The (010) surface of Ge6TeSe5 [Cm] (17.8 Å film) was studied in DFT (PBEsol), where its E_vac − E_VBM equals 4.73 eV. Within hybrid DFT (HSE06), the magnesium titanate (010) surface [P-1, triclinic] (thickness t = 9.7 Å) is found to have an E_vac − E_VBM of 8.36 eV.